First-principles data

1. Zr6AlC4 (space group P21/m, No. 11), neutral aluminum-site vacancy (VAl), 44-atom supercell, referenced to the pure elements: GGA-PBEsol energy of formation 2.13 eV
2. Na2NiPbO4 (space group P2/m, No. 10), neutral hydrogen interstitial (H_i), 32-atom supercell, referenced to the pure elements: HSE (remark: doubtful: it includes the strain energy of another functional's geometry) energy of formation 0.57 eV
3. HfIrRh2 (space group P4/mmm, No. 123), neutral rhodium on the hafnium site (RhHf), 32-atom supercell, referenced to the pure elements: MACE-MPA-0 (machine-learned potential) energy of formation 3.48 eV
4. Ga3Al3N4P2 (space group P3m1, No. 156), neutral gallium on the phosphorus site (GaP) (site 1 of 2), 36-atom supercell, referenced to the pure elements: HSE (remark: doubtful: it includes the strain energy of another functional's geometry) energy of formation 2.11 eV
5. RbKSe5 (space group Cm, No. 8), neutral hydrogen interstitial (H_i), 28-atom supercell, referenced to the pure elements: GGA-PBEsol energy of formation 0.58 eV
6. SrNiSi2 (space group R3m, No. 160), neutral hydrogen interstitial (H_i), 32-atom supercell, referenced to the pure elements: BEEF-vdW (remark: doubtful: it includes the strain energy of another functional's geometry) energy of formation -0.12 eV
7. CaMg2PAs (space group P3m1, No. 156), neutral phosphorus on the arsenic site (PAs), 45-atom supercell, referenced to the pure elements: DFT-LDA (remark: doubtful: it includes the strain energy of another functional's geometry) energy of formation 0.06 eV
8. Ti5TaIr2 (space group P-4m2, No. 115), neutral titanium-site vacancy (VTi) (site 2 of 2), 32-atom supercell, referenced to the pure elements: r2SCAN+SOC (remark: doubtful: it includes the strain energy of another functional's geometry) energy of formation 2.74 eV
9. Mg3Zn5O8 (space group Pm, No. 6), neutral oxygen-site vacancy (VO) (site 3 of 8), 32-atom supercell, referenced to the pure elements: SevenNet-0 (machine-learned potential) energy of formation 6.02 eV
10. Sr4Pd5Zn3 (space group P-6m2, No. 187), neutral zinc-site vacancy (VZn) (site 1 of 2), 36-atom supercell, referenced to the pure elements: optB88-vdW (remark: doubtful: it includes the strain energy of another functional's geometry) energy of formation 1.27 eV
11. Cd2Hg4STe5 (space group P3m1), neutral Te vacancy (site 3 of 5), 36-atom cell, from the pure elements: PET-OMat-S+D3(BJ) (machine-learned potential) energy of formation 2.27 eV
12. lithium monoarsenide (space group P21/c, No. 14), neutral arsenic-site vacancy (VAs) (site 1 of 2), supercell of 32 atoms, under lithium-rich conditions: SG4 energy of formation 0.21 eV
13. SnPt3SSe7 (space group P3m1, No. 156), neutral selenium-site vacancy (VSe) (site 5 of 7), 48-atom supercell, referenced to the pure elements: rVV10 energy of formation 1.91 eV
14. Ag5F3Br2 (space group C2/m, No. 12), neutral silver-site vacancy (VAg) (4-fold site), 30-atom supercell, referenced to the pure elements: r²SCAN energy of formation 0.88 eV
15. Sn3GeSi12 (space group Cm), neutral Sn vacancy (next to 3 Si and 1 Sn), 32-atom cell, from the pure elements: DFT-LDA (remark: doubtful: it includes the strain energy of another functional's geometry) energy of formation 0.82 eV
16. MgZn5SSe5 (space group Cm, No. 8), neutral selenium-site vacancy (VSe) (site 1 of 5), 36-atom supercell, referenced to the pure elements: r²SCAN energy of formation 4.00 eV
17. Y2Pt5Si2 (space group P4/mmm, No. 123), neutral yttrium-site vacancy (VY) (12-fold site), 36-atom supercell, referenced to the pure elements: r2SCAN+SOC (remark: doubtful: it includes the strain energy of another functional's geometry) energy of formation 4.88 eV
18. Cd3Zn5Se8 (space group Pmm2, No. 25), neutral zinc-site vacancy (VZn) (site 1 of 5), 32-atom supercell, referenced to the pure elements: SG4 (remark: doubtful: it includes the strain energy of another functional's geometry) energy of formation 3.37 eV
19. InGa3As4 (space group Pmm2), neutral As-on-In antisite, 32-atom cell, from the pure elements: HSE (remark: doubtful: it includes the strain energy of another functional's geometry) energy of formation 2.12 eV
20. Ca2InGa3Al4 (space group P-4m2), neutral Ga vacancy (4-fold site), 40-atom cell, from the pure elements: DFT-LDA (remark: doubtful: it includes the strain energy of another functional's geometry) energy of formation 0.85 eV
21. SnGeSSe3 (space group C2/m), neutral Sn-on-S antisite, 24-atom cell, from the pure elements: vdW-DF3-opt1 (remark: doubtful: it includes the strain energy of another functional's geometry) energy of formation 0.29 eV
22. UPtAl (space group P-62m, No. 189), neutral uranium on the platinum site (UPt) (next to 3 Al and 6 U), 27-atom supercell, referenced to the pure elements: r²SCAN (remark: doubtful: it includes the strain energy of another functional's geometry) energy of formation 3.28 eV
23. Al2Si2O7 (space group P21/c, No. 14), neutral oxygen-site vacancy (VO) (site 3 of 4), 44-atom supercell, referenced to the pure elements: SevenNet-l3i5 (machine-learned potential) energy of formation 5.38 eV
24. Mg3Cd3S4Te2 (space group Cm, No. 8), neutral sulfur-site vacancy (VS) (site 3 of 4), 36-atom supercell, referenced to the pure elements: BLYP (remark: doubtful: it includes the strain energy of another functional's geometry) energy of formation 2.37 eV